Simulation summary

Compound & Symmetry & Functional & Remark & Result & measured \\
\hline
Nb2VO6 & P21/c & r2SCAN+U & - & highest magnetic moment on any atom 2.05 μB; saturation magnetic polarisation J$_s$ 0.00 T; energy gain of the FM state over the most stable alternative spin configuration -12.3 meV per magnetic atom & - \\
lithium cobalt arsenate & I$\bar{4}$2d, no. 122 & r2SCAN+U & - & highest magnetic moment on any atom 2.59 μB; saturation magnetic polarisation J$_s$ 0.00 T; energy gain of the FM state over the most stable alternative spin configuration -1 meV per magnetic atom & - \\
MnMoTeBr$_3$ & Cmc2$_1$, no. 36 & r2SCAN+U+rVV10 & - & highest magnetic moment on any atom 4.42 μB; saturation magnetic polarisation J$_s$ 0.00 T; energy gain of the FM state over the most stable alternative spin configuration -67.7 meV per magnetic atom & - \\
LiAlV4O6 & C2/m & r2SCAN+U & - & highest magnetic moment on any atom 2.15 μB; saturation magnetic polarisation J$_s$ 0.00 T; energy gain of the FM state over the most stable alternative spin configuration -283 meV per magnetic atom & - \\
ferric oxide & R$\bar{3}$, no. 148 & DFT-r2SCAN & - & highest magnetic moment on any atom 3.88 μB; saturation magnetic polarisation J$_s$ 1.11 T; energy gain of the FM state over the most stable alternative spin configuration -248.4 meV per magnetic atom & Fe2O3 (α, corundum, R-3c): ordered moment = 5 μB (for Fe); Fe2O3 (γ, maghemite, spinel, Fd-3m): saturation magnetisation = 0.503 T (298 K, approximate, bulk value) \\
TlCr$_4$VS$_8$ & Cm, no. 8 & DFT-r2SCAN & - & highest magnetic moment on any atom 2.73 μB; saturation magnetic polarisation J$_s$ 0.09 T; energy gain of the FM state over the most stable alternative spin configuration -20 meV per magnetic atom & - \\
LiCaFeF$_6$ & P312, no. 149 & DFT-r2SCAN & the magnetic order is undecided & highest magnetic moment on any atom 4.04 μB; saturation magnetic polarisation J$_s$ 0.00 T; energy gain of the FM state over the most stable alternative spin configuration 0.0 meV per magnetic atom & - \\
Sr$_2$MnO$_3$F & P4/nmm, no. 129 & DFT-HSE06 & - & highest magnetic moment on any atom 3.17 μB; saturation magnetic polarisation J$_s$ 0.00 T & - \\